Simulation summary

We ran rev-vdW-DF2 on Co(iPr-dad)2 adsorbed on Co/Si-terminated CoSi(100) precovered with 2.6 CH3 per nm² (1.56 nm² cell, iPr-dad: 1,4-diisopropyl-1,4-diazabutadiene) (remark: the program warned about an electronic state) and found that its shortest bond from adsorbate C to surface Co is 2.16 Å, its longest C-C bond length within the adsorbate is 1.54 Å, its longest Co-N bond length within the adsorbate is 1.88 Å and its longest C-N bond length within the adsorbate is 1.47 Å.